First-principles data

Crystal & Space group & System & Theory & Remark & Result \\
\hline
low-density amorphous InGaZnO$_4$ (4.75 g/cm³) & - & O atom (bonded to 2 In, 1 Ga and 1 Zn; 2.57 Å from the defect) at an O vacancy holding one H (charge +1; as H on metal; the missing O was bonded to 1 In, 1 Ga and 2 Zn; nearest metals Zn at 1.7 Å, Zn at 1.9 Å, Ga at 2.2 Å, In at 2.5 Å and Zn at 3.1 Å) & LAK on r²SCAN geometries & such values missed their lab check; a learned potential made the glass & quadrupole coupling C_Q of ¹⁷O 4.38 MHz \\
a-InZnO (In:Zn = 1:1) & - & O atom (bonded to 1 In and 3 Zn; to 1 In and 4 Zn without the defect; 3.95 Å from the defect) at interstitial H (charge +1; as a hydroxyl; nearest metals Zn at 2.4 Å, In at 2.5 Å, Zn at 2.6 Å, In at 2.7 Å and Zn at 2.7 Å) & r2SCAN meta-GGA & such values missed their lab check; a learned potential made the glass; includes a lasting rearrangement of the glass & quadrupole coupling C_Q of ¹⁷O 1.28 MHz; field-gradient asymmetry η 0.39 \\
gaseous iodoethane (EtI) & - & C atom (bonded to 3 H and C), isolated molecule & RPBE ΔSCF on r²SCAN+rVV10 geometries & - & core-level C 1s binding energy (from the vacuum level, calibrated to one measured line) 291.03 eV; core-level C 1s binding-energy shift (relative to C bonded to 4 H in gaseous CH4) 0.19 eV \\
bixbyite In$_2$O$_3$ & Ia$\bar{3}$, cubic & O monovacancy neighboring O-site C, charge +1, spin 1/2, about C1 symmetry, nucleus: In with 5 O at 2.18 to 2.26 Å and 1 C at 2.21 Å, 2.21 Å from the atom with the most spin & DD-PBE0 on HSE06 geometries & this charge is never the stable one & quadrupole coupling eQVzz/h of ¹¹⁵In -207 MHz; net spin on the atom (in its Voronoi cell) 0.006 electrons \\
the gas-phase dissociative ionization e⁻ + TiCl2(NH2) → TiCl2 + NH2⁺ + 2 e⁻ & - & - & PBE0-D3(BJ)//ωB97X-D3(BJ) & not checked against measurements & thermochemical threshold energy at 0 K 14.89 eV \\
gaseous AlCpCl & - & name: chloro(cyclopentadienyl)aluminium & binary-encounter-Bethe (BEB) theory on Hartree-Fock orbitals with an ωB97M-V threshold & not checked against measurements & electron-impact ionization rate coefficient (Maxwellian electrons, kT = 2 eV) 1e-15 m³/s; electron-impact ionization rate coefficient (Maxwellian electrons, kT = 3 eV) 5.8e-15 m³/s; electron-impact ionization rate coefficient (Maxwellian electrons, kT = 5 eV) 2.9e-14 m³/s; electron-impact ionization rate coefficient (Maxwellian electrons, kT = 10 eV) 1.3e-13 m³/s \\
gas-phase reaction SiFI3 → SiFI + I2 & - & - & optB88-vdW//PBE0-D3(BJ) & the same calculation in ωB97M-V missed its lab check on main-group barriers & activation enthalpy at 298 K (one step) 263.3 kJ/mol \\
hexagonal ZnO (P63mc) in which H substitutes for 2.08% of the O (dopant concentration 8.8×10²⁰ cm⁻³) & - & periodic array of neutral dopants, at the undoped r2SCAN lattice, site symmetry 3m, no spin-orbit coupling & r2SCAN meta-GGA & not checked against measurements; another form is close in energy, and other methods may prefer it & Fermi level above the conduction band edge (undoped host with as many electrons in rigid bands) 1.060 eV; density of states at the Fermi level (undoped host with as many electrons in rigid bands) 1.7e+21 per eV per cm³ \\
fluorite CoSi$_2$ Σ11 (113)[1$\bar{1}$0] STGB containing Ru substituted for Co & - & 1.07 solute atoms per nm² & r²SCAN + Landauer transport & this method missed its lab check on pure metals' clean boundaries; may not be converged & specific resistance added to the clean boundary's -0.23 fΩ m²; specific resistance 1.75 fΩ m²; mean electron reflection probability 58.4 %; Landauer conductance per area 0.3334 ×10¹⁵ S/m² \\
splitting of the Si–N linkage of SiF$_3$-N(SiH$_3$)$_2$ (a molecular model of silicon nitride) by a pair of HF molecules in aqueous media & - & 3 further explicit waters, etchant at 1 mol/L, its parts already together, associative path & LC-ωPBE-D3(BJ)/SMD//B3LYP-D4 & this method missed its lab check & Gibbs energy of the reactant complex relative to the separated reactants (25 °C) 30.2 kJ/mol; Gibbs energy of the first transition state relative to the separated reactants (Si-F forms and 2 H transfers, 25 °C) 42.6 kJ/mol; Gibbs energy of the first intermediate relative to the separated reactants (adduct, 25 °C) 9.4 kJ/mol; Gibbs energy of the second transition state relative to the separated reactants (H transfer, 25 °C) 23.0 kJ/mol; Gibbs energy of the second intermediate relative to the separated reactants (adduct, 25 °C) 11.3 kJ/mol; Gibbs energy of the third transition state relative to the separated reactants (Si-O forms, 25 °C) 23.0 kJ/mol \\
amorphous In-Ga-Zn-O (In:Ga:Zn = 10:1:1) & - & O atom (bonded to 4 In; 2.92 Å from the defect) (the lower in coupling of 2 such) at an O vacancy holding two H (charge +2; as one H on metal and a hydroxyl; the missing O was bonded to 4 In; nearest metals In at 2.1 Å, In at 2.2 Å, In at 2.3 Å, In at 2.3 Å and In at 3.4 Å) & r2SCAN meta-GGA & such values missed their lab check; a learned potential made the glass & quadrupole coupling C_Q of ¹⁷O 1.20 MHz; field-gradient asymmetry η 0.40 \\
SiOCH model surface of methylated a-SiO$_2$ (2.8 Si-CH$_3$/nm², 1.4 OH/nm²) & - & reaction [C2H3O2]* + CoCp2 → C5H5* + [C2H3O2]Co(C5H5) (CoCp2 = bis(cyclopentadienyl)cobalt) at a full inhibitor layer of acetic acid (bound by AcOH + OH* → C2H3O2* + H2O; 0.7 per nm²), 1.45 nm² cell & r²SCAN+rVV10 & not checked against measurements; a higher saddle may lie on the way; from a constrained structure, not a true saddle; its electronic state is in doubt; one patch of a glass that a learned potential made; the slab may have a lower form & transition-state energy (relative to the separated reactants) 1.94 eV; activation barrier (from the adsorbed state) 2.53 eV \\